Relaxed structures from a DFT study of these cases:
- Si on Hf's site with added H near the interface of amorphous HfO2 on amorphous InGaZnO4
- Si on Hf's site near the interface of amorphous HfO2 on amorphous InGaZnO4

They can include metastable forms and reference structures, such as a clean host or a free molecule. Learned potentials proposed many of the starting structures, and made any amorphous part.

A periodic cell (Ga20HHf39In20O160SiZn20, charge +1), relaxed in r2SCAN:
261
Lattice="11 0 0 0 11 0 0 0 26.3517" pbc="T T T"
O 7.905 1.033 0.054
O 6.071 8.397 0.112
In 1.729 9.31 0.268
O 4.394 5.701 0.45
O 5.186 0.087 0.47
Ga 0.875 4.34 0.717
O 3.455 8.27 0.675
In 9.547 2.158 0.905
O 10.363 5.585 0.861
Zn 5.227 2.024 1.001
O 0.215 7.956 1.128
O 7.636 9.789 1.535
Zn 6.979 7.502 1.607
O 7.188 5.437 1.681
In 4.841 9.582 1.836
In 1.881 1.052 1.914
In 9.696 9.562 1.869
O 0.734 10.306 1.86
O 0.751 2.851 1.987
O 1.84 5.383 1.982
Zn 7.265 0.608 2.062
O 3.657 2.163 2.204
Ga 9 5.521 2.232
In 3.64 6.611 2.206
O 6.628 2.441 2.34
O 8.791 7.469 2.303
Ga 0.664 6.787 2.498
O 9.227 3.675 2.642
O 9.246 0.882 2.667
O 5.357 7.762 2.786
O 3.192 10.46 2.839
Zn 2.949 3.788 2.893
Zn 6.184 4.226 2.892
O 1.992 7.854 3.141
O 5.84 10.883 3.403
O 4.503 4.908 3.464
O 10.458 5.944 3.641
Ga 1.601 9.642 3.595
Zn 4.213 0.948 3.73
Zn 8.139 2.465 3.838
In 0.096 3.854 3.795
O 10.329 9.316 3.939
O 1.212 0.654 4.104
O 7.652 6.011 4.511
In 9.111 7.625 4.518
In 10.181 0.406 4.612
O 1.99 4.012 4.578
In 5.774 7.204 4.752
Ga 6.822 10.402 4.854
O 6.765 3.281 5.022
O 3.653 6.846 4.975
O 7.275 8.672 4.997
O 8.159 0.69 5.249
O 10.178 2.674 5.213
O 3.723 1.75 5.406
In 3.638 4.823 5.545
O 2.043 9.482 5.453
Ga 7.259 4.83 5.867
In 1.988 0.678 6.113
Zn 5.421 2.187 6.057
Ga 2.969 8.051 6.134
O 5.96 0.117 6.34
O 5.625 5.607 6.301
O 9.896 7.582 6.473
O 10.938 10.808 6.53
O 4.725 8.524 6.709
Zn 0.358 8.871 6.783
Ga 10.586 3.136 6.955
Ga 7.724 1.011 7.093
O 0.049 4.849 7.419
O 8.339 4.912 7.355
O 1.795 7.526 7.438
Ga 4.835 10.188 7.477
O 0.95 1.993 7.645
O 3.245 4.525 7.564
Ga 9.716 6.169 7.593
O 6.435 2.275 7.713
Zn 5.526 6.996 7.676
O 3.109 10.794 7.747
O 9.162 2.209 7.769
Zn 1.718 5.68 8.06
O 8.447 10.68 8.156
In 10.38 0.509 8.494
O 7.202 7.26 8.591
In 7.758 3.521 8.917
O 0.548 9.673 8.893
O 5.732 10.435 9.042
Zn 1.948 2.391 9.204
Ga 4.179 4.572 9.221
O 4.493 6.505 9.217
In 7.524 9.168 9.182
O 10.211 6.796 9.313
Ga 2.346 10.069 9.294
Zn 5.501 1.423 9.411
O 3.878 2.695 9.557
O 6.044 4.477 9.941
O 2.416 5.447 10.046
O 3.614 8.97 10.023
Ga 10.833 8.428 10.079
O 7.197 1.962 10.287
O 2.123 0.546 10.353
O 9.195 4 10.358
O 10.044 1.043 10.54
In 6.296 6.578 10.47
Ga 3.122 7.196 10.511
O 9.188 9.149 10.625
Ga 9.675 5.708 10.752
O 1.115 2.889 10.919
O 6.462 8.726 11.021
O 1.357 8.02 11.053
Ga 4.94 9.84 11.114
In 8.225 0.453 11.297
O 5.116 0.682 11.312
In 3.427 1.84 11.549
O 8.151 6.421 11.478
Zn 0.642 0.535 11.603
Ga 1.692 4.503 11.564
Zn 6.679 3.125 11.772
O 0.15 5.491 11.803
O 4.508 6.74 11.844
In 9.972 3.012 12.085
O 3.41 3.907 12.093
In 8.463 8.331 12.527
O 0.117 9.925 12.55
O 7.993 1.998 12.848
Ga 4.401 5.214 12.828
O 4.3 9.42 12.81
Ga 0.95 8.313 12.955
O 7.765 10.331 12.993
O 6.021 4.337 13.09
O 10.999 1.626 13.246
O 2.844 1.06 13.371
O 9.374 4.578 13.403
O 1.917 6.709 13.382
O 10.271 7.506 13.446
Zn 7.654 5.506 13.49
Zn 5.465 8.121 13.499
O 1.218 3.982 13.611
O 7.137 7.366 13.786
Hf 0.041 5.64 13.976
Zn 10.395 10.839 14.019
Zn 3.309 10.294 14.169
Hf 7.297 0.767 14.418
Hf 1.64 2.232 14.436
O 4.122 5.537 14.645
O 1.809 8.903 14.687
O 5.868 2.153 15.111
Hf 2.842 7.155 15.183
O 8.964 0.329 15.303
O 4.634 8.174 15.335
O 0.661 0.295 15.444
Hf 5.273 4.058 15.45
O 7.151 4.918 15.481
H 9.082 6.608 15.736
O 6.062 10.685 15.674
O 3.417 2.898 15.779
O 9.038 3.026 15.816
O 9.583 5.771 15.753
O 1.288 5.915 15.77
O 3.26 10.819 16.048
O 0.785 2.611 16.194
Si 8.539 4.479 16.221
Hf 4.635 1.157 16.553
Hf 10.145 1.444 16.552
Hf 1.26 9.798 16.707
Hf 5.83 8.928 16.758
O 7.544 7.951 16.888
O 2.415 7.894 17.133
O 10.739 8.197 17.098
O 5.393 4.305 17.405
Hf 1.947 3.418 17.628
Hf 0.766 6.506 17.65
O 0.117 4.446 17.682
O 10.495 10.706 17.719
O 8.29 4.721 17.803
O 5.099 7.384 17.966
O 5.95 1.454 18.051
O 3.527 2.138 18.236
Hf 9.023 8.723 18.172
O 9.384 2.006 18.314
Hf 6.673 6.111 18.284
O 5.067 9.936 18.426
O 2.198 10.297 18.363
O 7.944 10.364 18.538
O 2.279 5.271 18.652
O 1.108 2.198 18.919
Hf 3.518 8.521 19.022
Hf 5.252 3.155 19.202
Hf 9.975 3.8 19.217
O 8.095 7.205 19.263
O 10.588 6.147 19.357
Hf 9.702 0.416 19.617
O 1.606 7.767 19.63
Hf 2.586 0.839 19.723
Hf 6.356 0.221 19.752
O 5.826 5.259 19.79
O 10.014 9.055 19.921
O 6.868 2.477 20.195
O 4.596 1.248 20.378
O 8.616 4.72 20.381
Hf 1.424 5.791 20.483
O 0.534 0.183 20.614
O 3.023 9.907 20.603
O 9.724 2.22 20.749
O 4.223 7.565 20.652
O 4.145 3.784 20.796
O 0.422 4.098 20.782
O 8.142 0.147 20.908
Hf 9.268 6.57 20.935
Hf 0.766 9.148 21.065
O 6.019 9.867 21.412
O 2.312 1.956 21.454
Hf 4.686 5.679 21.63
Hf 7.651 3.518 21.743
O 0.17 7.027 21.771
Hf 0.407 2.237 21.87
O 7.995 7.785 21.893
O 2.572 5.932 22.068
Hf 4.169 2.306 22.348
O 6.547 5.162 22.283
Hf 4.202 9.192 22.255
Hf 7.93 9.745 22.386
O 2.094 8.694 22.592
O 10.122 9.544 22.552
O 4.076 0.192 22.838
O 8.966 5.484 22.782
O 6.219 2.418 22.869
O 5.118 7.345 23.073
O 4.182 4.265 23.228
O 8.777 2.823 23.286
O 0.612 0.803 23.448
O 0.447 3.383 23.53
Hf 1.543 6.995 23.511
Hf 7.255 6.685 23.552
O 8.526 0.07 24.003
O 7.242 8.741 24.1
O 3.291 2.087 24.312
Hf 9.717 4.386 24.362
Hf 10.413 10.41 24.381
O 3.984 9.23 24.494
O 6.133 0.297 24.575
Hf 7.333 1.974 24.579
O 0.102 6.008 24.593
O 2.965 6.338 24.732
Hf 4.135 0.207 24.875
O 5.908 5.827 24.898
O 0.63 8.61 24.895
Hf 1.22 2.042 25
Hf 4.009 4.34 25.198
O 8.523 6.321 25.184
Hf 4.608 7.406 25.333
O 8.246 3.594 25.613
O 5.579 3.067 25.741
Hf 7.284 10.006 25.784
O 10.806 0.784 25.918
O 10.758 3.316 25.927
Hf 10.159 7.257 25.87
O 9.305 9.226 25.899
O 2.268 3.676 26.018
O 2.389 0.357 26.116
Zn 6.841 4.784 26.257

A periodic cell (Ga20HHf39In20O160SiZn20, charge +1), relaxed in r2SCAN:
261
Lattice="11 0 0 0 11 0 0 0 26.3517" pbc="T T T"
O 7.849 0.979 0.064
O 6.022 8.361 0.103
In 1.704 9.276 0.232
O 4.356 5.671 0.423
O 5.138 0.072 0.466
Ga 0.868 4.301 0.722
O 3.421 8.236 0.664
In 9.485 2.147 0.885
O 10.348 5.539 0.856
Zn 5.199 2 1.016
O 0.213 7.915 1.119
O 7.607 9.74 1.536
Zn 6.974 7.512 1.611
O 7.168 5.432 1.702
In 4.811 9.557 1.82
O 0.737 10.274 1.846
In 1.872 1.028 1.911
In 9.689 9.552 1.852
O 0.758 2.837 2.005
O 1.829 5.356 1.985
Zn 7.243 0.573 2.058
O 3.641 2.148 2.218
Ga 8.989 5.502 2.235
In 3.63 6.584 2.186
O 6.612 2.423 2.345
O 8.793 7.451 2.295
Ga 0.665 6.768 2.5
O 9.236 0.849 2.638
O 9.213 3.655 2.655
O 5.338 7.745 2.781
Zn 2.932 3.766 2.923
Zn 6.166 4.21 2.898
O 3.187 10.439 2.85
O 1.99 7.828 3.155
O 5.833 10.867 3.401
O 4.488 4.901 3.472
O 10.45 5.928 3.636
Ga 1.593 9.618 3.592
Zn 4.209 0.93 3.736
Zn 8.113 2.454 3.831
In 0.095 3.848 3.793
O 10.333 9.321 3.927
O 1.22 0.645 4.095
O 7.648 6.026 4.519
In 9.113 7.632 4.501
In 10.191 0.414 4.596
O 1.983 4.019 4.612
In 5.771 7.215 4.747
Ga 6.833 10.415 4.851
O 6.765 3.298 5.033
O 3.657 6.849 5.009
O 7.281 8.684 4.987
O 8.173 0.718 5.232
O 10.211 2.675 5.23
O 3.735 1.762 5.407
O 2.029 9.476 5.462
In 3.645 4.829 5.559
Ga 7.264 4.848 5.877
In 1.998 0.693 6.111
Zn 5.436 2.193 6.066
Ga 2.983 8.068 6.158
O 5.987 0.156 6.331
O 5.634 5.625 6.326
O 9.942 7.598 6.433
O 10.955 10.846 6.527
O 4.743 8.565 6.686
Zn 0.374 8.906 6.771
Ga 10.64 3.153 6.958
Ga 7.761 1.039 7.089
O 8.349 4.963 7.364
O 0.072 4.87 7.451
O 1.819 7.55 7.479
Ga 4.871 10.219 7.476
O 3.259 4.526 7.597
Ga 9.745 6.203 7.567
O 0.999 2.021 7.66
O 6.471 2.3 7.728
Zn 5.581 7.065 7.658
O 3.142 10.822 7.741
O 9.194 2.256 7.78
Zn 1.749 5.702 8.057
O 8.502 10.707 8.133
In 10.418 0.553 8.504
O 7.219 7.366 8.613
In 7.798 3.555 8.923
O 0.591 9.733 8.906
O 5.797 10.471 9.013
Zn 2.004 2.489 9.216
Ga 4.25 4.63 9.213
O 4.515 6.577 9.185
O 10.178 6.877 9.274
In 7.581 9.257 9.252
Ga 2.387 10.134 9.306
Zn 5.598 1.44 9.428
O 3.943 2.768 9.633
O 6.084 4.562 9.937
O 3.677 9.034 10.012
O 2.524 5.478 10.12
Ga 10.867 8.466 10.074
O 2.2 0.647 10.346
O 7.254 2.022 10.339
O 10.106 1.087 10.544
O 9.072 4.093 10.493
In 6.317 6.665 10.455
Ga 3.163 7.266 10.489
Ga 9.626 5.813 10.73
O 9.253 9.22 10.688
O 1.018 3.087 10.801
O 1.425 8.098 11.011
O 6.507 8.806 11.104
Ga 4.955 9.857 11.18
O 5.237 0.663 11.304
In 8.309 0.548 11.396
Ga 1.614 4.65 11.539
O 8.149 6.583 11.498
Zn 0.71 0.604 11.577
In 3.581 1.803 11.554
O 0.114 5.762 11.733
Zn 6.939 3.262 11.819
O 4.536 6.723 11.828
In 10.131 3.1 12.133
O 3.319 3.768 12.397
In 8.481 8.51 12.642
O 0.34 10.037 12.616
Ga 4.423 5.178 12.783
O 4.214 9.413 12.817
O 8.25 2.137 12.874
Ga 1.026 8.383 12.933
O 6.126 4.445 13.121
O 0.327 1.718 13.228
O 7.948 10.519 13.15
Zn 7.748 5.658 13.326
O 3.007 1.104 13.431
O 1.055 4.198 13.36
O 9.363 4.683 13.397
O 1.916 6.814 13.407
O 10.289 7.68 13.478
Zn 5.415 8.118 13.475
O 7.125 7.423 13.827
Hf 10.953 5.803 13.991
Hf 1.998 2.651 14.171
Zn 10.901 10.988 14.173
Zn 3.33 10.332 14.292
O 4.103 5.549 14.571
Hf 7.78 1.051 14.658
O 1.857 8.935 14.826
O 6.177 2.39 15.134
Hf 2.86 7.145 15.216
H 6.898 6.579 15.33
O 4.635 8.165 15.305
O 9.421 0.331 15.412
Hf 5.404 4.232 15.419
O 3.576 3.004 15.697
O 1.414 5.677 15.671
O 0.972 0.197 15.79
O 0.981 2.697 15.844
O 9.111 2.848 15.791
O 6.527 10.92 15.808
O 9.867 5.636 15.851
O 6.725 5.755 15.853
O 4.002 10.702 16.098
Hf 4.969 1.346 16.507
Si 9.338 4.26 16.564
Hf 5.648 9.209 16.711
Hf 10.545 1.442 16.757
Hf 1.086 9.534 16.846
O 7.374 8.225 16.863
O 2.234 7.675 17.145
O 10.601 8.04 17.06
Hf 2.097 3.288 17.419
O 5.407 4.196 17.378
Hf 0.509 6.258 17.371
O 10.765 4.016 17.492
O 8.307 4.566 17.776
O 4.983 7.423 17.878
O 10.443 10.509 17.853
Hf 6.573 6.128 18.035
O 6.047 1.444 18.14
Hf 8.905 8.721 18.083
O 3.61 2.163 18.189
O 2.298 10.128 18.27
O 1.137 1.824 18.376
O 9.373 1.888 18.377
O 2.024 5.078 18.447
O 5.094 9.881 18.616
O 7.933 10.359 18.69
Hf 3.495 8.427 19.018
O 8.04 7.119 19.074
Hf 5.305 3.187 19.235
O 10.54 5.906 19.221
Hf 9.798 3.705 19.357
Hf 2.619 0.721 19.614
Hf 9.576 0.352 19.663
O 5.748 5.279 19.654
O 1.606 7.696 19.692
Hf 6.297 0.147 19.838
O 9.918 8.698 19.962
O 6.886 2.541 20.271
Hf 1.335 5.697 20.348
O 4.58 1.231 20.374
O 8.546 4.751 20.442
O 0.463 0.078 20.538
O 0.464 3.892 20.624
O 2.976 9.88 20.597
O 4.207 7.542 20.67
O 9.664 2.165 20.833
O 4.101 3.772 20.765
Hf 9.195 6.674 20.776
O 8.075 0.125 21.025
Hf 0.701 9.05 21.043
O 2.264 1.875 21.293
O 5.965 9.813 21.493
Hf 4.621 5.662 21.565
O 0.088 6.861 21.698
Hf 0.394 2.129 21.872
Hf 7.598 3.554 21.854
O 7.905 7.719 21.87
O 2.493 5.842 21.956
Hf 4.109 2.276 22.31
O 6.439 5.159 22.258
Hf 4.134 9.153 22.265
Hf 7.876 9.682 22.437
O 10.075 9.463 22.542
O 2.018 8.593 22.565
O 4.012 0.165 22.827
O 8.84 5.37 22.832
O 6.134 2.408 22.903
O 5.042 7.324 23.096
O 4.1 4.231 23.194
O 0.614 0.72 23.436
O 8.686 2.763 23.385
Hf 1.492 6.866 23.431
O 0.387 3.311 23.497
Hf 7.216 6.62 23.548
O 8.495 10.968 24.041
O 7.226 8.648 24.13
O 3.232 2.057 24.272
Hf 9.656 4.337 24.4
Hf 10.391 10.339 24.377
O 3.904 9.211 24.499
O 6.099 0.225 24.558
Hf 7.229 1.95 24.635
O 0.05 5.951 24.569
O 2.919 6.283 24.686
Hf 4.096 0.186 24.861
O 5.863 5.761 24.879
O 0.59 8.554 24.881
Hf 1.18 1.994 24.996
Hf 3.976 4.298 25.162
O 8.485 6.264 25.219
Hf 4.558 7.368 25.308
O 5.537 3.001 25.72
O 8.216 3.542 25.717
Hf 7.266 9.951 25.782
O 10.758 0.737 25.895
O 10.748 3.269 25.933
Hf 10.141 7.208 25.872
O 9.287 9.172 25.922
O 2.244 3.632 26.004
O 2.354 0.346 26.108
Zn 6.836 4.811 26.267

A periodic cell (Ga20HHf39In20O160SiZn20, charge +1), relaxed in r2SCAN:
261
Lattice="11 0 0 0 11 0 0 0 26.3517" pbc="T T T"
O 7.827 0.991 0.054
O 5.998 8.369 0.106
In 1.675 9.287 0.226
O 4.324 5.676 0.425
O 5.121 0.071 0.461
Ga 0.84 4.302 0.715
O 3.391 8.241 0.663
In 9.473 2.14 0.872
O 10.333 5.556 0.865
Zn 5.176 2.001 0.996
O 0.18 7.929 1.116
O 7.591 9.747 1.532
Zn 6.947 7.504 1.603
O 7.149 5.429 1.678
In 4.792 9.555 1.815
In 1.851 1.028 1.902
In 9.665 9.543 1.857
O 0.71 10.279 1.851
Zn 7.217 0.576 2.048
O 0.727 2.831 1.996
O 1.803 5.351 1.987
O 3.62 2.148 2.212
Ga 8.964 5.505 2.235
In 3.599 6.589 2.184
O 6.582 2.424 2.333
O 8.762 7.45 2.305
Ga 0.632 6.766 2.487
O 9.194 3.661 2.649
O 9.206 0.868 2.651
O 5.312 7.741 2.781
O 3.169 10.436 2.845
Zn 2.914 3.768 2.916
Zn 6.14 4.213 2.869
O 1.96 7.823 3.154
O 5.817 10.863 3.404
O 4.473 4.9 3.473
O 10.43 5.93 3.642
Ga 1.581 9.617 3.596
Zn 4.19 0.928 3.727
Zn 8.092 2.442 3.805
In 0.075 3.847 3.79
O 10.304 9.314 3.937
O 1.207 0.624 4.106
O 7.628 6.01 4.504
In 9.094 7.619 4.514
In 10.176 0.408 4.604
O 1.968 4.009 4.611
In 5.748 7.195 4.744
Ga 6.814 10.396 4.851
O 6.758 3.273 5.026
O 3.635 6.834 5.02
O 7.255 8.662 4.998
O 8.158 0.69 5.243
O 10.215 2.657 5.232
O 3.72 1.748 5.407
O 2.022 9.458 5.474
In 3.632 4.81 5.561
Ga 7.252 4.828 5.858
In 1.99 0.671 6.122
Zn 5.43 2.164 6.05
Ga 2.968 8.047 6.179
O 5.97 0.122 6.342
O 5.626 5.608 6.327
O 9.92 7.577 6.457
O 10.941 10.827 6.542
O 4.727 8.53 6.721
Zn 0.356 8.89 6.767
Ga 10.647 3.123 6.962
Ga 7.751 1.008 7.091
O 8.343 4.942 7.343
O 0.066 4.843 7.459
O 1.795 7.527 7.495
Ga 4.865 10.186 7.497
O 3.259 4.522 7.608
Ga 9.738 6.175 7.59
O 0.996 1.99 7.678
O 6.461 2.276 7.711
Zn 5.583 7.029 7.679
O 9.195 2.232 7.785
O 3.144 10.819 7.762
Zn 1.739 5.677 8.063
O 8.491 10.68 8.142
In 10.402 0.524 8.526
O 7.224 7.32 8.647
In 7.795 3.543 8.883
O 0.594 9.71 8.929
O 5.802 10.436 9.034
Zn 1.987 2.461 9.25
Ga 4.242 4.613 9.225
O 4.524 6.566 9.223
O 10.145 6.803 9.32
In 7.593 9.218 9.261
Ga 2.383 10.131 9.324
Zn 5.586 1.429 9.409
O 3.929 2.743 9.651
O 6.083 4.546 9.908
O 3.681 9.026 10.002
O 2.542 5.466 10.148
Ga 10.899 8.389 10.065
O 7.246 2.015 10.288
O 2.188 0.634 10.393
In 6.329 6.629 10.488
Ga 3.175 7.262 10.509
O 10.06 1.041 10.577
O 8.938 4.098 10.569
O 0.911 3.134 10.735
O 9.28 9.139 10.656
Ga 9.571 5.793 10.832
O 1.451 8.083 11.035
O 6.519 8.773 11.138
Ga 4.975 9.84 11.154
O 5.285 0.641 11.306
In 8.21 0.555 11.402
Ga 1.578 4.639 11.524
Zn 0.67 0.496 11.582
In 3.624 1.766 11.584
Zn 7.001 3.338 11.727
O 0.115 5.799 11.748
O 8.107 6.576 11.657
O 4.557 6.732 11.88
In 10.122 3.021 12.111
O 3.3 3.732 12.395
In 8.605 8.532 12.623
O 0.246 9.947 12.628
Ga 4.386 5.15 12.787
O 4.201 9.417 12.785
O 8.204 2.122 12.87
O 6.092 4.435 13.027
Ga 1.034 8.329 12.974
O 7.963 10.483 13.146
O 0.346 1.659 13.199
O 1.058 4.148 13.328
O 3.022 1.068 13.446
O 9.403 4.626 13.364
O 1.942 6.756 13.428
Zn 5.353 8.08 13.442
Zn 7.728 5.561 13.499
O 10.295 7.622 13.553
Hf 10.977 5.73 14.008
O 7.186 7.516 13.955
Hf 1.993 2.611 14.174
Zn 10.897 10.954 14.183
Zn 3.315 10.291 14.283
O 4.19 5.55 14.596
Hf 7.754 1.052 14.67
O 1.857 8.894 14.802
H 7.325 7.677 14.922
O 6.055 2.282 15.084
Hf 2.868 7.116 15.261
O 4.672 8.122 15.286
O 9.411 0.335 15.395
Hf 5.432 4.153 15.383
O 7.316 4.975 15.441
O 3.551 2.964 15.7
O 1.443 5.626 15.68
O 0.954 0.17 15.792
O 0.92 2.701 15.804
O 8.925 2.811 15.787
O 6.515 10.872 15.813
O 9.87 5.488 15.851
O 3.977 10.609 16.098
Si 8.676 4.381 16.206
Hf 4.877 1.286 16.499
Hf 10.504 1.477 16.733
O 7.396 8.122 16.735
Hf 5.658 9.179 16.716
Hf 1.051 9.495 16.851
O 10.575 7.961 17.037
O 2.27 7.704 17.147
O 5.458 4.318 17.346
Hf 0.376 6.088 17.337
Hf 2.003 3.309 17.43
O 10.979 3.978 17.647
O 8.288 4.603 17.778
O 10.395 10.461 17.822
O 5.01 7.41 17.884
O 5.999 1.458 18.1
Hf 8.902 8.691 18.063
O 3.574 2.19 18.194
Hf 6.535 6.106 18.173
O 1.123 1.733 18.332
O 9.323 1.857 18.334
O 2.255 10.117 18.273
O 2.07 5.136 18.464
O 5.066 9.876 18.59
O 7.875 10.312 18.636
Hf 3.447 8.424 19.008
O 8.001 7.148 19.106
Hf 5.252 3.172 19.211
Hf 9.766 3.699 19.247
O 10.509 5.96 19.237
Hf 9.56 0.321 19.63
Hf 2.572 0.719 19.599
O 5.725 5.291 19.721
O 1.59 7.727 19.724
Hf 6.268 0.137 19.806
O 9.893 8.742 19.945
O 6.846 2.552 20.23
Hf 1.315 5.707 20.319
O 4.56 1.235 20.353
O 8.528 4.756 20.409
O 0.444 0.081 20.522
O 0.419 3.914 20.612
O 2.964 9.883 20.586
O 4.181 7.534 20.664
O 9.649 2.151 20.763
O 4.092 3.77 20.766
Hf 9.184 6.653 20.811
O 8.047 0.114 20.977
Hf 0.677 9.056 21.039
O 2.234 1.884 21.278
O 5.937 9.822 21.471
Hf 4.577 5.668 21.607
O 0.065 6.894 21.708
Hf 0.355 2.159 21.832
Hf 7.57 3.568 21.805
O 7.873 7.732 21.863
O 2.456 5.839 21.953
Hf 4.107 9.158 22.25
Hf 4.083 2.272 22.297
O 6.419 5.16 22.272
Hf 7.847 9.692 22.417
O 10.032 9.476 22.54
O 2.001 8.608 22.568
O 3.988 0.169 22.816
O 8.839 5.415 22.798
O 6.115 2.405 22.876
O 5.014 7.325 23.092
O 4.074 4.231 23.198
O 8.675 2.782 23.324
O 0.573 0.738 23.42
Hf 1.467 6.877 23.421
O 0.363 3.327 23.481
Hf 7.192 6.636 23.544
O 8.463 0.002 24.023
O 7.193 8.669 24.119
O 3.201 2.056 24.262
Hf 9.642 4.345 24.361
Hf 10.36 10.355 24.362
O 3.886 9.216 24.495
O 6.071 0.237 24.552
Hf 7.229 1.944 24.589
O 0.03 5.96 24.567
O 2.896 6.291 24.68
Hf 4.071 0.19 24.852
O 5.84 5.78 24.883
O 0.56 8.569 24.876
Hf 1.152 2.007 24.973
Hf 3.951 4.304 25.167
O 8.464 6.274 25.203
Hf 4.529 7.375 25.307
O 5.514 3.013 25.712
O 8.194 3.543 25.66
Hf 7.237 9.963 25.777
O 10.735 0.75 25.888
O 10.718 3.287 25.918
Hf 10.116 7.218 25.861
O 9.255 9.183 25.907
O 2.219 3.634 26.001
O 2.33 0.349 26.105
Zn 6.818 4.795 26.243
